- 3C-SiC (space group F-43m) doped with 3.0×10²¹ cm⁻³ Ga occupying 6.25% of the Si sites, r2SCAN cell size and shape kept as before doping, periodically spaced neutral dopants, local point group -43m: r²SCAN (remark: not checked against measurements) mean nearest-neighbor distance of Ga 1.997 Å, displacement of Ga from the lattice site 0.00 Å, mean nearest-neighbor distance of the replaced atom in the undoped host 1.887 Å